Relaxed structures from a DFT study of the aqueous cleavage of the Si-Si bond of Si(SiH3)2F-SiH3 (a cluster model of silicon) by HF with H3O⁺; 3 further explicit waters, its parts already together

They can include metastable forms and fragments. Learned potentials proposed many of the starting structures.

The reactants' complex (2 F, 19 H, 4 O and 4 Si atoms, charge +1, singlet), relaxed in B3LYP-D4 in a continuum of water:
29
pbc="F F F"
F 0.115 -1.439 1.879
Si 0.399 0.179 2.21
Si 2.716 0.512 1.969
Si -0.823 1.419 0.625
Si -0.345 0.555 4.41
F -2.452 -1.821 -1.509
O 1.507 -1.129 -1.942
O 0.136 0.698 -3.443
O -2.414 0.178 -2.772
O -0.143 -2.44 -0.644
H 3.005 1.947 2.225
H 3.13 0.17 0.582
H 3.477 -0.327 2.929
H -0.198 1.317 -0.715
H -0.818 2.84 1.061
H -2.222 0.926 0.561
H -1.805 0.301 4.516
H -0.064 1.974 4.746
H 0.379 -0.331 5.357
H -2.44 -0.914 -2.098
H 0.574 -1.856 -1.196
H 1.047 -0.433 -2.478
H 2.111 -0.652 -1.349
H 0.372 1.613 -3.219
H 0.325 0.612 -4.392
H -1.482 0.385 -3.06
H -2.94 0.088 -3.584
H -0.081 -2.176 0.301
H -1.069 -2.196 -0.969

The products' complex (2 F, 19 H, 4 O and 4 Si atoms, charge +1, singlet), relaxed in B3LYP-D4 in a continuum of water:
29
pbc="F F F"
F -0.2 0.654 -1.645
Si -1.227 -0.551 -1.228
Si -1.13 -2.265 -2.845
Si -1.038 -1.05 1.071
Si -2.592 3.036 0.302
F -2.671 0.196 -1.421
O 1.449 2.205 0.115
O 1.459 -1.679 -0.957
O 2.581 -0.727 2.983
O 2.753 0.037 0.535
H -0.94 -3.564 -2.153
H -2.401 -2.298 -3.613
H 0.004 -2.018 -3.77
H -2.375 -0.905 1.701
H -0.574 -2.451 1.223
H -0.078 -0.131 1.726
H -2.509 4.279 1.11
H -3.984 2.526 0.324
H -2.181 3.328 -1.092
H 2.683 -0.246 1.517
H 0.947 2.483 0.898
H 1.912 -1.679 -1.817
H 3.236 -0.308 3.565
H 1.548 -2.59 -0.63
H 0.773 1.916 -0.525
H 2.275 -0.659 -0.027
H 1.718 -0.482 3.355
H -1.68 2.023 0.886
H 2.242 0.922 0.411

An intermediate (2 F, 19 H, 4 O and 4 Si atoms, charge +1, singlet), relaxed in B3LYP-D4 in a continuum of water:
29
pbc="F F F"
F 0.749 -2.273 -0.15
Si 1.3 -0.516 -0.273
Si 0.671 -0.226 1.975
Si 3.556 -1.054 -0.631
Si 0.005 -0.118 -2.196
F 1.822 1.336 -0.407
O -1.988 1.943 0.673
O 0.189 3.131 0.011
O -2.952 -0.643 0.01
O -1.705 -2.779 0.17
H -0.732 -0.656 2.216
H 0.813 1.175 2.455
H 1.543 -1.089 2.821
H 4.405 -0.447 0.432
H 3.808 -2.521 -0.63
H 4.025 -0.511 -1.936
H 0.921 0.18 -3.333
H -0.837 -1.281 -2.585
H -0.885 1.062 -2.032
H -0.709 -2.622 0.052
H -2.108 2.004 1.637
H 0.488 3.685 0.756
H -3.298 -0.517 -0.888
H 0.905 2.4 -0.159
H -0.691 2.669 0.291
H -2.216 -1.837 0.112
H -2.51 0.204 0.249
H -2.729 2.451 0.299
H -1.843 -3.151 1.061

An intermediate (2 F, 19 H, 4 O and 4 Si atoms, charge +1, singlet), relaxed in B3LYP-D4 in a continuum of water:
29
pbc="F F F"
F 0.944 -0.309 -2.173
Si -0.291 -1.386 -2.015
Si -0.34 -2.082 0.235
Si -0.173 -2.889 -3.826
Si 2.132 0.032 2.931
F -1.601 -0.418 -2.254
O -0.657 2.461 0.549
O -2.615 1.561 -0.65
O -0.716 1.706 2.987
O 1.589 1.545 -0.242
H -0.386 -0.875 1.094
H -1.552 -2.914 0.431
H 0.882 -2.876 0.503
H 1.084 -3.665 -3.701
H -1.348 -3.791 -3.751
H -0.188 -2.113 -5.09
H 2.196 -1.488 3.004
H 3.494 0.319 3.553
H 2.65 0.094 1.473
H 0.158 1.203 3.089
H -0.662 3.433 0.5
H 0.669 1.924 0.054
H -0.704 2.209 1.552
H -1.755 1.954 -0.111
H -2.313 0.849 -1.26
H -0.665 2.434 3.627
H -3.232 1.152 -0.012
H 1.446 0.942 -1.008
H 1.957 0.987 0.51
